1. aqueous cleavage of the Si-O bond of Si(OH)3-OB(OH)3⁻ (a cluster model of borosilicate glass) by F⁻ with NH4⁺, 3 additional explicit water molecules, 1 M preassociated etchant, associative pathway: ωB97M-V/C-PCM//B3LYP-D4 (remark: this method missed its lab check) overall free-energy barrier ΔG‡ (25 °C, largest climb from the reactants or any earlier minimum) 48.9 kJ mol⁻¹, per-bond log10 TST rate (rate in s⁻¹) for 1 M preassociated etchant at T = 25 °C 4.2
2. wet-etch step in which HF in water breaks the Si-O bond of the SiO2 cluster model Si(OH)2F-OSi(OH)3, 2 additional explicit waters, etchant concentration 1 mol/L, associative mechanism, alternative to the lowest-energy path located: ωB97M-V/C-PCM//B3LYP-D4 (remark: this method missed its lab check) overall free-energy barrier ΔG‡ (25 °C, largest climb from the reactants or any earlier minimum) 59.0 kJ mol⁻¹
3. aqueous cleavage of the Si-Si bond of SiH(OSiH3)(SiH3)-SiH3 (a cluster model of silicon's native oxide) by OH⁻ with N(CH3)4⁺, 3 additional explicit water molecules, 1 M preassociated etchant, associative pathway: ωB97M-V/SMD//B3LYP-D4 (remark: this method missed its lab check; rough, as its top isn't a saddle) overall free-energy barrier ΔG‡ (25 °C, largest climb from the reactants or any earlier minimum) 24.4 kJ mol⁻¹, per-bond log10 TST rate (rate in s⁻¹) for 1 M preassociated etchant at T = 25 °C 8.5
4. the aqueous cleavage of the Si-O bond of Si(CH3)(OH)2-OSiH3 (a cluster model of a low-k organosilicate) by H3PO4, 6 further explicit waters, etchant at 1 mol/L, associative path: LC-ωPBE-D3(BJ)/SMD//B3LYP-D4 (remark: this method missed its lab check) overall free-energy barrier ΔG‡ (25 °C, largest climb from the reactants or any earlier minimum) 70.7 kJ mol⁻¹, lg(k/s⁻¹) per bond from Eyring theory at 25 °C and c(etchant) = 1 mol/L 0.4
5. the aqueous cleavage of the Si-C bond of SiF3-C≡CH (a cluster model of a low-k film, as made or after a plasma) by water, 3 further explicit waters, in pure water, associative path: ωB97M-V/SMD//B3LYP-D4 (remark: this method missed its lab check) overall free-energy barrier ΔG‡ (25 °C, largest climb from the reactants or any earlier minimum) 78.1 kJ mol⁻¹, log10 k (Eyring, per bond, k in s⁻¹, 25 °C, pure water) -0.9
6. Si–Si scission by aqueous NH4⁺/HF2⁻ in SiF3-SiH3 (Si cluster model), associative route in 1 M pre-associated etchant with 3 extra explicit solvent waters, an alternative to the lowest-lying route located: PBE0-D3(BJ)/SMD//B3LYP-D4 (remark: this method missed its lab check) overall free-energy barrier ΔG‡ (25 °C, largest climb from the reactants or any earlier minimum) 68.9 kJ mol⁻¹
7. aluminum silicate model compound Si(OH)3-OAl(OH)2(H2O) undergoing H3PO4-facilitated Si–O hydrolysis in water, 3 additional explicit waters, etchant concentration 1 mol/L, associative mechanism, alternative to the lowest-energy path located: r2SCAN-D4/SMD//B3LYP-D4 (remark: this method missed its lab check; the metal has fewer neighbors than in many solids, so may react far more easily than its film; the metal may hold too few waters; forms with a further bridge, which can be much lower, were left out) overall free-energy barrier ΔG‡ (25 °C, largest climb from the reactants or any earlier minimum) 89.0 kJ mol⁻¹
8. aqueous reaction of [In(OH)3-NH2]⁻, a cluster representing InN in basic solution, with HF2⁻ to cleave the In-N bond, alternative path (not the lowest found) with the incoming ligand adding to the metal first, 3 extra explicit waters, 1 M etchant: ωB97M-V/SMD//B3LYP-D4 (remark: this method missed its lab check; continuum solvation is poor at so high a charge; the metal has fewer neighbors than in many solids, so may react far more easily than its film; the metal may hold too few waters; ωB97M-V's barriers on metals are below measured ones) overall free-energy barrier ΔG‡ (25 °C, largest climb from the reactants or any earlier minimum) 39.6 kJ mol⁻¹